When a surface Ir atom (bonded to 9 Ir, and to O of the adsorbate; 0.1 Å above the adsorbate-free surface's top heavy atom; one of 2 alike) beside intact adsorbed HCHO on bare Ir(111) slab (adsorbate coverage of 0.98 per nm²) is calculated with PBEsol ΔSCF on r2SCAN+rVV10 geometries (remark: at best metastable, as a reacted form is lower), the core-level Ir 4f7/2 binding energy (from the Fermi level, calibrated to one measured line) is 60.59 eV and the core-level Ir 4f7/2 binding-energy shift (relative to the substrate's own line) is -0.22 eV.